DFT results

tetragonal Sn₃C₂Ge (I4̄m2, #119) by PET-OMAD-S (machine-learned potential) → compression modulus 93 GPa
trigonal Co₃Ni₄Ge₄ (P3m1, #156) by PET-OMat-S (machine-learned potential) → compression modulus 166 GPa
monoclinic TaMoTe₄ (Pm, #6) by vdW-DF-cx → compression modulus 53 GPa
orthorhombic Al₃PAs₂ (Imm2, #44) by PBEsol+D3(BJ) → compression modulus 79 GPa
TiC (Fm-3m), on the lattice of TiN by PBEsol → compression modulus 339 GPa [measured: unstrained TiC (Fm-3m): bulk modulus 240 GPa]
sulvanite-type Cu₃NbS₄ by PBEsol → compression modulus 46 GPa
Cd6S4TeSe (R3) by Stillinger-Weber (force field) → compression modulus 56 GPa
cubic LiZn (Fd3̄m, #227) by LDA → compression modulus 56 GPa
ScY2N3 (P-3m1), on the lattice of GdY2N3 by MACE-MPA-0 (machine-learned potential) → compression modulus 108 GPa
Co3Pt2Pd3 (P4mm) by PET-OMat-S (machine-learned potential) → compression modulus 171 GPa
monoclinic AuCu₃In₄ (P2/m, #10) by PET-OMAD-S (machine-learned potential) → compression modulus 80 GPa
trigonal SnSi₅ (P3m1, #156) by PET-OMat-S (machine-learned potential) → compression modulus 74 GPa